Relaxed structures from a DFT study of interstitial C near the interface of nitrided SiO2 on the polar faces of 4H-SiC

They can include metastable forms and reference structures, such as a clean host or a free molecule. Learned potentials proposed many of the starting structures, and made any amorphous part.

A periodic cell (C84H3N13O62Si122, charge +2), relaxed in r2SCAN:
284
Lattice="11.0972 0 0 -0.4268 11.089 0 -0.4669 -0.38 26.8402" pbc="T T T"
C 7.96 0.708 0.55
C 1.996 2.076 0.709
C 6.324 6.521 0.748
C 0.161 7.963 0.721
C 10.096 2.946 0.805
N 4.976 1.384 0.922
C 1.183 5.072 0.871
N 8.355 8.796 0.897
N 5.39 9.578 0.877
N 2.422 10.26 0.938
N 10.515 10.982 0.905
N 7.067 3.617 0.972
N 4.165 4.293 0.971
N 9.229 5.836 1.013
C 3.309 7.315 1.035
Si 9.698 1.144 1.318
Si 5.058 7.887 1.297
Si 1.952 8.584 1.322
Si 10.014 9.312 1.328
Si 7.092 10.024 1.264
Si 1.543 0.34 1.361
Si 6.655 1.909 1.354
Si 3.728 2.591 1.364
Si 0.73 3.337 1.432
Si 8.748 4.142 1.44
Si 5.818 4.78 1.438
Si 2.918 5.495 1.429
Si 8.034 7.088 1.412
Si 4.114 10.772 1.368
Si -0.186 6.257 1.494
C 1.55 0.385 3.248
C 9.653 1.138 3.219
C 6.681 1.861 3.242
C 4.964 7.774 3.233
C 1.966 8.498 3.247
C 10.092 9.249 3.227
C 7.103 10.035 3.19
C 4.114 10.737 3.249
C 3.684 2.593 3.257
C 0.714 3.336 3.295
C 8.802 4.093 3.302
C 5.828 4.833 3.3
C 2.851 5.562 3.312
C -0.148 6.289 3.333
C 7.955 7.06 3.281
Si 6.249 0.146 3.883
Si 3.258 0.873 3.895
Si 0.268 1.607 3.89
Si 8.377 2.357 3.895
Si 5.398 3.091 3.901
Si 2.419 3.816 3.92
Si 10.516 4.56 3.933
Si 7.53 5.33 3.928
Si 4.557 6.054 3.918
Si 1.559 6.785 3.922
Si 9.663 7.543 3.918
Si 6.697 8.309 3.871
Si 3.68 9.018 3.876
Si 0.683 9.754 3.88
Si 8.809 10.497 3.861
C 6.247 0.139 5.781
C 3.262 0.873 5.785
C 0.272 1.605 5.778
C 8.383 2.35 5.785
C 5.404 3.093 5.787
C 2.418 3.832 5.799
C 10.52 4.566 5.806
C 7.529 5.323 5.804
C 4.551 6.061 5.799
C 1.56 6.79 5.805
C 9.659 7.536 5.797
C 6.666 8.283 5.773
C 3.683 9.005 5.777
C 0.7 9.736 5.774
C 8.807 10.481 5.76
Si 1.554 0.372 6.4
Si 9.661 1.11 6.399
Si 6.679 1.86 6.417
Si 3.701 2.597 6.412
Si 0.705 3.331 6.412
Si 8.804 4.08 6.409
Si 5.826 4.819 6.423
Si 2.846 5.559 6.419
Si -0.159 6.301 6.415
Si 7.952 7.045 6.421
Si 4.966 7.783 6.42
Si 1.978 8.513 6.426
Si 10.087 9.257 6.415
Si 7.099 10.004 6.41
Si 4.114 10.732 6.415
C 1.556 0.361 8.279
C 9.662 1.1 8.276
C 6.679 1.858 8.305
C 3.705 2.597 8.287
C 0.709 3.331 8.29
C 8.799 4.084 8.279
C 5.82 4.817 8.308
C 2.85 5.558 8.294
C -0.161 6.305 8.288
C 7.952 7.042 8.31
C 4.964 7.774 8.308
C 1.978 8.509 8.32
C 10.091 9.257 8.305
C 7.098 9.99 8.301
C 4.112 10.723 8.309
Si -0.144 -0.109 8.936
Si 7.959 0.626 8.935
Si 4.971 1.362 8.938
Si 2.007 2.073 8.888
Si 10.065 2.833 8.869
Si 7.104 3.587 8.935
Si 4.116 4.319 8.942
Si 1.135 5.088 8.887
Si 9.237 5.799 8.928
Si 6.244 6.542 8.941
Si 0.263 8.019 8.948
Si 8.384 8.769 8.939
Si 5.393 9.492 8.946
Si 3.26 7.276 8.953
Si 2.403 10.234 8.952
C 10.058 2.829 10.719
C 1.137 5.096 10.748
C -0.136 -0.105 10.845
C 7.962 0.627 10.833
C 4.967 1.359 10.834
C 2.017 2.058 10.751
C 7.11 3.59 10.829
C 4.118 4.317 10.845
C 9.24 5.794 10.829
C 6.246 6.538 10.837
C 8.387 8.773 10.834
C 5.388 9.478 10.848
C 3.252 7.265 10.86
C 0.252 8.012 10.857
C 2.398 10.226 10.864
Si 0.705 3.324 11.151
Si 9.682 1.136 11.441
Si 6.674 1.865 11.443
Si 8.837 4.057 11.437
Si 7.961 7.041 11.432
Si 1.562 0.385 11.505
Si 3.678 2.59 11.46
Si 5.832 4.812 11.467
Si 2.821 5.529 11.473
Si -0.153 6.267 11.469
Si 4.96 7.745 11.49
Si 1.958 8.495 11.476
Si 10.09 9.272 11.476
Si 7.094 9.994 11.457
Si 4.115 10.72 11.463
C 0.709 3.314 12.877
C 9.702 1.161 13.345
C 6.659 1.875 13.314
C 7.969 7.047 13.302
C 7.089 10 13.348
C 3.662 2.598 13.372
C 8.871 4.044 13.366
C 5.864 4.818 13.377
C 2.804 5.49 13.407
C -0.159 6.24 13.419
C 4.943 7.713 13.415
C 1.942 8.485 13.368
C 10.083 9.295 13.397
C 4.113 10.703 13.357
C 1.564 0.399 13.517
Si 6.235 0.151 13.95
Si 0.334 1.828 13.907
Si 8.38 2.348 13.933
Si 2.193 3.724 13.883
Si -0.401 4.37 13.893
Si 7.608 5.315 13.9
Si 9.65 7.563 13.944
Si 3.666 8.976 13.922
Si 3.311 0.877 14.015
Si 5.396 3.116 13.988
Si 4.524 5.952 14.05
Si 1.543 6.725 13.997
Si 6.672 8.256 13.973
Si 8.78 10.544 13.956
Si 0.681 9.725 14.079
C 0.729 3.301 15.197
O 7.809 5.448 15.531
H 6.691 8.246 15.456
O 3.624 0.955 15.639
O 8.374 2.175 15.573
O 3.464 8.917 15.555
O 8.552 10.713 15.604
N 6.29 0.393 15.696
O 4.515 5.667 15.696
N 9.487 7.722 15.685
N 5.36 3.096 15.753
N 1.587 6.768 15.782
N 0.69 9.358 15.858
Si 7.911 0.738 16.2
Si 5.047 1.453 16.291
H 0.718 3.254 16.289
Si 2.114 8.395 16.26
Si 8.893 6.266 16.386
O 10.265 5.342 16.526
Si 4.987 4.484 16.733
Si 10.425 8.716 16.715
Si 0.576 6.049 16.931
O 6.079 5.173 17.739
O 7.92 0.85 17.78
O 3.886 3.912 17.827
O 8.242 6.685 17.773
O -0.069 7.459 17.778
O 2.499 8.332 17.803
O 4.896 1.497 17.908
O 9.776 9.549 17.921
O 1.076 5.538 18.408
Si 6.855 6.338 18.536
Si 3.966 2.559 18.733
O 5.984 7.699 18.67
O 0.226 0.614 18.812
O 2.478 1.956 18.918
Si 7.591 0.381 19.28
Si 0.362 6.723 19.316
Si 2.451 8.84 19.32
O 2.022 10.388 19.328
O 5.975 10.359 19.32
Si 9.971 10.444 19.254
Si 1.68 0.721 19.535
Si 5.519 8.844 19.722
O 8.524 10.788 19.798
O 3.919 8.747 19.946
O 7.431 5.842 19.958
O 1.373 7.773 20.006
O 7.416 1.736 20.136
O 10.176 6.202 20.129
O 4.585 2.753 20.203
O -0.401 9.78 20.579
C 3.21 5.494 20.712
O 4.292 5.807 20.749
Si 8.79 5.524 20.769
O 8.914 3.905 20.868
O 1.389 0.85 21.136
O 6.186 8.467 21.135
Si 7.897 2.719 21.341
Si 5.106 2.599 21.719
Si 0.178 10.681 21.831
O 6.513 3.395 21.873
O 5.439 1.068 22.152
O 8.588 6.164 22.227
O 7.526 10.47 22.17
O 8.621 1.864 22.514
Si 6.556 9.23 22.494
O 3.946 3.098 22.718
O 10.483 0.059 22.753
O 1.238 9.941 22.805
Si 8.931 0.349 23.007
O 2.328 7.135 23.055
O 5.24 9.798 23.247
O 7.31 8.189 23.428
Si 5.252 0.244 23.531
O 1.887 4.505 23.467
Si 7.685 6.635 23.468
O 6.345 5.738 23.628
Si 1.442 5.992 23.847
O 3.687 0.287 23.86
O -0.14 6.168 23.855
Si 3.176 3.668 23.999
Si 2.01 10.417 24.152
Si 2.973 7.622 24.498
O 8.605 0.021 24.576
O 4.523 7.298 24.712
O 6.111 0.848 24.783
O 4.221 4.633 24.774
Si 5.271 5.851 24.82
O 8.53 6.54 24.823
O 2.589 9.109 24.906
O 2.561 2.583 25.025
O 1.472 0.156 25.132
O -0.107 2.18 25.204
Si 9.997 6.068 25.175
O 2.091 6.483 25.319
O 8.215 2.37 25.359
Si 7.57 0.859 25.517
O 9.904 4.478 25.492
Si 1.372 1.681 25.674
Si 9.677 2.911 25.83
O 6.102 5.902 26.198
O -0.43 7.187 26.175
H 0.753 4.695 26.621

A periodic cell (C84H3N13O62Si122), relaxed in r2SCAN:
284
Lattice="11.0972 0 0 -0.4268 11.089 0 -0.4669 -0.38 26.8402" pbc="T T T"
C 7.971 0.701 0.529
C 3.274 7.376 0.485
C 2.006 2.075 0.691
C 6.313 6.514 0.741
C 0.185 7.958 0.652
C 10.106 2.942 0.778
C 1.187 5.073 0.807
N 5.387 9.591 0.843
N 4.992 1.4 0.897
N 4.181 4.309 0.919
N 8.354 8.797 0.862
N 2.435 10.284 0.942
N 10.529 10.983 0.879
N 7.08 3.617 0.955
N 9.229 5.837 0.98
Si 4.988 7.874 1.219
Si 7.085 10.018 1.238
Si 1.561 0.344 1.349
Si 9.712 1.141 1.294
Si 6.668 1.913 1.328
Si 3.742 2.612 1.327
Si 2.931 5.575 1.284
Si 1.991 8.568 1.26
Si 10.027 9.301 1.265
Si 4.125 10.785 1.343
Si 0.745 3.346 1.394
Si 8.758 4.144 1.409
Si 5.826 4.785 1.42
Si -0.18 6.264 1.437
Si 8.025 7.088 1.379
C 1.565 0.396 3.232
C 9.673 1.145 3.195
C 6.7 1.866 3.22
C 3.703 2.611 3.223
C 2.875 5.602 3.194
C 4.986 7.79 3.15
C 1.986 8.509 3.171
C 10.115 9.248 3.18
C 7.119 10.04 3.165
C 4.134 10.753 3.228
C 0.734 3.352 3.26
C 8.82 4.1 3.276
C 5.842 4.835 3.28
C -0.13 6.3 3.285
C 7.968 7.067 3.253
Si 6.686 8.308 3.829
Si 3.702 9.019 3.824
Si 0.716 9.748 3.836
Si 8.829 10.496 3.823
Si 6.268 0.152 3.857
Si 3.277 0.888 3.865
Si 0.29 1.621 3.862
Si 8.397 2.364 3.868
Si 5.416 3.1 3.874
Si 2.448 3.86 3.855
Si 10.537 4.575 3.895
Si 7.544 5.339 3.897
Si 4.569 6.081 3.856
Si 1.586 6.803 3.857
Si 9.679 7.549 3.877
C 6.688 8.291 5.742
C 3.705 9.014 5.739
C 0.724 9.744 5.739
C 8.832 10.488 5.73
C 6.272 0.147 5.759
C 3.284 0.887 5.76
C 0.295 1.62 5.753
C 8.406 2.361 5.761
C 5.426 3.102 5.763
C 2.444 3.854 5.75
C 10.542 4.58 5.774
C 7.551 5.334 5.778
C 4.571 6.074 5.752
C 1.584 6.801 5.756
C 9.682 7.546 5.765
Si 1.577 0.379 6.369
Si 9.685 1.119 6.369
Si 6.701 1.869 6.392
Si 3.72 2.615 6.379
Si 0.734 3.349 6.376
Si 8.828 4.094 6.382
Si 5.843 4.835 6.39
Si 2.871 5.576 6.381
Si -0.13 6.314 6.379
Si 7.973 7.059 6.391
Si 4.987 7.793 6.385
Si 2.004 8.521 6.388
Si 10.115 9.266 6.383
Si 7.124 10.006 6.38
Si 4.135 10.739 6.383
C 1.583 0.371 8.254
C 9.689 1.111 8.251
C 6.704 1.87 8.283
C 3.729 2.613 8.262
C 0.737 3.345 8.261
C 8.826 4.097 8.256
C 5.845 4.83 8.283
C 2.876 5.571 8.265
C -0.132 6.317 8.261
C 7.98 7.053 8.287
C 4.991 7.784 8.282
C 2.005 8.518 8.292
C 10.119 9.267 8.281
C 7.127 10.001 8.278
C 4.137 10.734 8.284
Si 10.094 2.845 8.843
Si -0.117 -0.099 8.911
Si 7.985 0.636 8.911
Si 4.995 1.374 8.914
Si 2.034 2.086 8.863
Si 7.129 3.601 8.912
Si 4.143 4.335 8.923
Si 1.164 5.103 8.866
Si 9.268 5.813 8.909
Si 6.272 6.554 8.92
Si 3.287 7.286 8.931
Si 0.293 8.029 8.928
Si 8.413 8.779 8.918
Si 5.42 9.502 8.922
Si 2.429 10.241 8.93
C 2.048 2.072 10.727
C 10.09 2.841 10.695
C 1.169 5.111 10.732
C -0.106 -0.093 10.821
C 7.991 0.638 10.811
C 4.994 1.37 10.813
C 7.14 3.602 10.809
C 4.15 4.334 10.838
C 9.275 5.806 10.815
C 6.28 6.55 10.82
C 3.283 7.274 10.843
C 0.284 8.022 10.842
C 8.42 8.784 10.816
C 5.418 9.488 10.826
C 2.426 10.231 10.847
Si 0.736 3.338 11.135
Si 9.713 1.148 11.418
Si 6.702 1.877 11.424
Si 3.708 2.604 11.445
Si 8.868 4.068 11.418
Si 7.996 7.052 11.424
Si 7.124 10.004 11.438
Si 4.144 10.73 11.445
Si 1.594 0.398 11.485
Si 5.87 4.827 11.464
Si 2.848 5.545 11.475
Si -0.117 6.28 11.473
Si 4.991 7.755 11.475
Si 1.989 8.496 11.475
Si 10.124 9.285 11.464
C 0.742 3.329 12.861
C 9.731 1.172 13.319
C 6.689 1.885 13.296
C 8.907 4.05 13.339
C 8.009 7.062 13.294
C 7.119 10.011 13.328
C 4.145 10.713 13.34
C 3.696 2.613 13.358
C 5.915 4.835 13.386
C 2.832 5.504 13.42
C -0.123 6.253 13.433
C 4.977 7.722 13.4
C 1.976 8.48 13.366
C 10.125 9.315 13.381
C 1.6 0.417 13.482
Si 6.265 0.161 13.935
Si 0.364 1.839 13.886
Si 8.412 2.36 13.912
Si 2.219 3.736 13.879
Si -0.37 4.382 13.885
Si 7.678 5.334 13.92
Si 3.694 8.982 13.917
Si 8.814 10.556 13.935
Si 3.343 0.889 13.996
Si 5.43 3.13 13.979
Si 4.56 5.963 14.049
Si 9.689 7.587 13.956
Si 6.707 8.266 13.959
Si 1.569 6.723 14.089
Si 0.735 9.743 14.069
C 0.736 3.301 15.183
H 6.72 8.26 15.441
O 8.001 5.451 15.533
O 3.51 8.931 15.543
O 3.651 0.968 15.622
O 8.398 2.195 15.554
O 8.566 10.742 15.574
N 6.316 0.409 15.682
N 5.384 3.102 15.743
O 4.562 5.677 15.694
N 9.541 7.779 15.674
N 0.774 9.423 15.821
N 1.632 6.776 15.877
Si 7.937 0.758 16.189
Si 5.071 1.462 16.285
H 0.718 3.278 16.272
Si 2.165 8.41 16.287
Si 9.023 6.324 16.44
Si 5.022 4.49 16.73
Si -0.588 8.789 16.705
O 10.384 5.452 16.768
Si 0.636 6.269 17.247
O 6.144 5.162 17.706
O 8.234 6.792 17.742
O 0.052 7.71 17.75
O 7.938 0.879 17.772
O 3.931 3.917 17.836
O 2.666 8.312 17.804
O 9.813 9.733 17.826
O 4.93 1.51 17.903
Si 6.888 6.352 18.507
O 1.167 5.703 18.707
O 5.947 7.664 18.662
Si 4.015 2.57 18.754
O 0.277 0.674 18.956
O 2.547 1.943 18.988
O 2.079 10.382 19.185
Si 7.628 0.372 19.267
Si 2.506 8.833 19.308
O 6.032 10.332 19.286
Si 10.023 10.457 19.255
Si 1.775 0.674 19.58
Si 5.552 8.831 19.716
O 8.996 -0.276 19.79
O 7.46 5.846 19.924
O 3.965 8.794 19.994
Si 0.722 6.43 20.144
O 1.442 7.901 20.091
O 7.386 1.697 20.159
O 4.64 2.787 20.221
O 10.187 6.181 20.274
O 0.627 3.372 20.563
O -0.385 9.746 20.583
Si 8.781 5.512 20.796
O 8.843 3.879 20.864
O 6.277 8.438 21.101
O 1.613 0.638 21.212
Si 7.876 2.675 21.366
C 0.234 2.967 21.54
O 1.32 5.93 21.586
Si 5.074 2.571 21.759
Si 0.249 10.551 21.87
O 6.503 3.31 21.968
O 5.299 1.018 22.185
O 7.597 10.432 22.152
O 8.455 6.067 22.267
O 8.642 1.82 22.51
Si 6.622 9.199 22.468
O 10.549 0.04 22.738
O 3.92 3.127 22.727
O 1.196 9.733 22.916
Si 8.993 0.315 22.996
Si 1.224 5.787 23.195
O 5.295 9.742 23.198
O 7.36 8.182 23.441
Si 5.221 0.141 23.546
O 1.73 4.293 23.529
Si 7.628 6.607 23.518
O 6.22 5.811 23.657
O -0.279 6.061 23.696
O 3.686 0.019 23.971
Si 3.109 3.626 24.018
O 2.132 6.697 24.166
Si 1.963 10.21 24.282
O 8.642 -0.01 24.564
O 6.123 0.781 24.755
O 4.088 4.663 24.79
Si 5.187 5.844 24.889
O 8.505 6.494 24.859
O 2.618 2.459 25.023
O 4.44 7.274 25.024
O 1.426 0.087 25.142
Si 10.008 6.023 25.098
O -0.093 2.146 25.187
O 2.402 8.967 25.203
O 8.223 2.336 25.329
Si 2.868 7.439 25.401
Si 7.583 0.822 25.49
O 9.902 4.441 25.455
Si 1.376 1.62 25.66
Si 9.686 2.88 25.8
O -0.3 7.108 26.079
O 6.104 5.738 26.213
H 0.705 4.67 26.556

A periodic cell (C84H3N13O62Si122, charge -2), relaxed in r2SCAN:
284
Lattice="11.0972 0 0 -0.4268 11.089 0 -0.4669 -0.38 26.8402" pbc="T T T"
C 8.012 0.711 0.545
C 2.05 2.048 0.732
C 0.237 7.941 0.686
C 10.158 2.946 0.81
C 6.338 6.52 0.783
C 3.355 7.28 0.793
N 5.03 1.38 0.942
C 1.242 5.059 0.874
N 8.398 8.785 0.896
N 5.428 9.566 0.899
N 2.49 10.244 0.948
N 10.57 10.966 0.91
N 7.12 3.607 0.99
N 4.221 4.282 0.988
N 9.267 5.819 1.013
Si 9.757 1.134 1.304
Si 4.984 7.83 1.295
Si 2.094 8.483 1.254
Si 10.079 9.277 1.294
Si 7.114 9.999 1.254
Si 1.618 0.302 1.363
Si 6.701 1.903 1.354
Si 3.783 2.599 1.364
Si 0.799 3.337 1.43
Si 8.798 4.137 1.434
Si 5.857 4.782 1.44
Si 2.988 5.599 1.375
Si 8.054 7.071 1.395
Si 4.164 10.747 1.358
Si -0.13 6.249 1.458
C 9.708 1.133 3.22
C 5.046 7.785 3.25
C 2.008 8.505 3.227
C 10.147 9.237 3.218
C 7.157 10.03 3.199
C 1.6 0.372 3.261
C 6.732 1.854 3.255
C 3.733 2.587 3.272
C 0.77 3.332 3.304
C 8.854 4.087 3.31
C 5.877 4.825 3.318
C 2.906 5.551 3.299
C -0.096 6.285 3.321
C 8.003 7.055 3.286
C 4.164 10.732 3.262
Si 8.861 10.484 3.842
Si 6.296 0.134 3.876
Si 3.309 0.864 3.889
Si 0.326 1.602 3.88
Si 8.429 2.351 3.887
Si 5.444 3.089 3.898
Si 2.481 3.838 3.908
Si 10.573 4.561 3.917
Si 7.575 5.329 3.919
Si 4.6 6.072 3.9
Si 1.627 6.79 3.889
Si 9.713 7.534 3.897
Si 6.723 8.297 3.871
Si 3.729 8.995 3.856
Si 0.752 9.726 3.866
C 6.294 0.133 5.79
C 3.306 0.869 5.795
C 0.317 1.604 5.783
C 8.429 2.348 5.79
C 5.448 3.089 5.798
C 2.464 3.828 5.807
C 10.567 4.566 5.807
C 7.575 5.323 5.81
C 4.598 6.059 5.804
C 1.605 6.788 5.801
C 9.707 7.534 5.797
C 6.723 8.283 5.791
C 3.727 9.002 5.784
C 0.742 9.735 5.781
C 8.855 10.479 5.761
Si 1.597 0.365 6.393
Si 9.708 1.107 6.389
Si 6.722 1.855 6.411
Si 3.741 2.596 6.407
Si 0.754 3.332 6.402
Si 8.85 4.082 6.4
Si 5.867 4.822 6.415
Si 2.892 5.561 6.406
Si -0.107 6.303 6.401
Si 7.999 7.049 6.416
Si 5.012 7.782 6.409
Si 2.024 8.51 6.413
Si 10.135 9.256 6.404
Si 7.148 9.996 6.405
Si 4.156 10.723 6.407
C 1.596 0.362 8.285
C 9.702 1.102 8.278
C 6.718 1.859 8.311
C 3.744 2.599 8.296
C 0.747 3.333 8.295
C 8.84 4.085 8.282
C 5.86 4.818 8.314
C 2.888 5.56 8.299
C -0.121 6.306 8.29
C 7.994 7.042 8.318
C 5.004 7.776 8.315
C 2.016 8.508 8.326
C 10.13 9.257 8.31
C 7.14 9.993 8.31
C 4.151 10.724 8.317
Si -0.105 -0.109 8.931
Si 7.998 0.627 8.932
Si 5.007 1.362 8.937
Si 2.045 2.076 8.887
Si 10.104 2.836 8.865
Si 7.142 3.591 8.93
Si 4.154 4.324 8.942
Si 1.174 5.092 8.887
Si 9.279 5.802 8.927
Si 6.282 6.545 8.94
Si 0.303 8.019 8.947
Si 8.424 8.77 8.938
Si 5.431 9.492 8.944
Si 3.298 7.277 8.952
Si 2.44 10.231 8.951
C 10.091 2.834 10.72
C -0.103 -0.101 10.845
C 7.995 0.631 10.835
C 4.997 1.361 10.839
C 2.049 2.064 10.756
C 7.143 3.596 10.831
C 1.169 5.103 10.755
C 9.275 5.799 10.835
C 6.278 6.544 10.842
C 8.421 8.776 10.838
C 4.151 4.324 10.858
C 3.284 7.268 10.868
C 0.284 8.014 10.865
C 5.42 9.482 10.853
C 2.428 10.225 10.873
Si 0.737 3.331 11.155
Si 9.715 1.141 11.436
Si 6.705 1.871 11.438
Si 8.869 4.064 11.436
Si 7.993 7.045 11.436
Si 1.595 0.39 11.507
Si 3.709 2.596 11.463
Si 5.867 4.82 11.474
Si 2.848 5.537 11.488
Si -0.12 6.273 11.486
Si 4.989 7.75 11.496
Si 1.987 8.492 11.493
Si 10.124 9.277 11.48
Si 7.126 9.996 11.455
Si 4.144 10.721 11.467
C 0.734 3.324 12.882
C 9.728 1.169 13.336
C 6.685 1.882 13.307
C 7.994 7.055 13.303
C 7.113 10.006 13.345
C 3.689 2.607 13.377
C 8.899 4.052 13.36
C 5.899 4.83 13.389
C 2.822 5.499 13.428
C -0.136 6.248 13.441
C 4.965 7.721 13.424
C 1.963 8.478 13.383
C 10.113 9.308 13.396
C 4.135 10.704 13.364
C 1.593 0.41 13.511
Si 6.257 0.157 13.942
Si 0.359 1.836 13.908
Si 8.407 2.359 13.918
Si 2.213 3.733 13.895
Si -0.377 4.381 13.907
Si 7.652 5.329 13.924
Si 3.676 8.976 13.948
Si 8.807 10.552 13.949
Si 3.337 0.885 14.018
Si 5.424 3.128 13.989
Si 9.669 7.579 13.965
Si 6.697 8.261 13.976
Si 4.547 5.96 14.055
Si 1.554 6.719 14.082
Si 0.716 9.735 14.092
C 0.734 3.301 15.204
O 7.905 5.456 15.544
H 6.708 8.258 15.457
O 3.651 0.972 15.641
O 8.395 2.202 15.556
O 3.463 8.921 15.573
O 8.562 10.748 15.587
N 6.309 0.409 15.68
N 5.388 3.11 15.749
O 4.538 5.676 15.695
N 9.473 7.776 15.674
N 0.723 9.406 15.844
N 1.591 6.76 15.855
Si 7.926 0.768 16.185
Si 5.077 1.47 16.291
H 0.72 3.276 16.294
Si 2.114 8.386 16.31
Si 8.938 6.326 16.441
Si 4.997 4.495 16.738
O 10.303 5.438 16.692
Si 10.442 8.769 16.718
Si 0.565 6.234 17.183
O 6.079 5.192 17.735
O -0.008 7.666 17.724
O 7.887 0.921 17.754
O 3.888 3.909 17.808
O 8.168 6.781 17.756
O 2.585 8.242 17.826
O 4.955 1.531 17.905
O 9.691 9.648 17.851
Si 6.811 6.392 18.54
O 1.08 5.623 18.608
O 2.489 1.864 18.728
Si 3.946 2.546 18.708
O 5.892 7.713 18.691
O 0.208 0.626 18.757
Si 7.527 0.404 19.236
O 1.95 10.307 19.166
O 5.945 10.357 19.237
Si 9.931 10.477 19.224
Si 2.403 8.766 19.34
Si 1.692 0.659 19.416
O 8.918 -0.195 19.75
Si 5.466 8.877 19.75
O 0.215 3.183 19.973
O 7.339 5.907 19.973
Si 0.589 6.322 20.043
O 3.878 8.796 19.969
O 7.227 1.723 20.102
O 10.035 6.183 20.116
O 1.347 7.785 20.093
O 4.425 2.734 20.221
O -0.458 9.878 20.583
O 8.707 3.874 20.774
Si 8.69 5.51 20.774
O 1.527 0.823 21.024
C 0.107 3.075 21.093
O 6.188 8.576 21.144
Si 7.71 2.709 21.305
O 1.063 5.553 21.373
Si 0.623 -0.303 21.805
Si 4.937 2.626 21.757
O 6.352 3.418 21.836
O 7.853 10.272 22.142
O 5.286 1.114 22.228
O 8.487 6.001 22.28
O 8.409 1.82 22.46
Si 6.69 9.221 22.53
O 10.545 0.372 22.671
O 3.801 3.193 22.72
O 1.169 10.022 22.805
Si 8.968 0.379 22.965
Si 1.262 5.75 22.987
O 2.47 6.71 23.232
O 7.293 8.063 23.425
O 5.629 10.026 23.41
Si 5.273 0.306 23.644
O 1.645 4.312 23.625
Si 7.639 6.508 23.555
Si 3.421 8.043 23.585
O 6.299 5.637 23.748
O -0.117 6.217 23.702
O 3.744 0.122 24.038
Si 3.056 3.683 24.071
Si 2.012 10.244 24.2
O 8.599 0.082 24.53
O 4.468 7.316 24.712
O 6.114 1.051 24.845
O 4.08 4.66 24.828
O 8.607 6.473 24.836
O 2.385 8.814 24.777
Si 5.134 5.893 24.874
O 2.628 2.479 25.062
Si 10.136 6.066 25.074
O 1.5 0.06 25.183
O -0.051 2.11 25.233
O 8.302 2.422 25.359
O 10.057 4.471 25.437
Si 7.602 0.936 25.511
Si 1.427 1.59 25.695
Si 9.777 2.928 25.83
O -0.276 7.129 26.119
O 6.038 5.857 26.226
H 0.806 4.686 26.623
